Computed values

PBEsol run on orthorhombic lutetium monosilicide (LuSi) (Cmcm, orthorhombic) finished: minimum optical phonon frequency ω_min at the Γ point (imaginary modes negative) = 110.0 cm^-1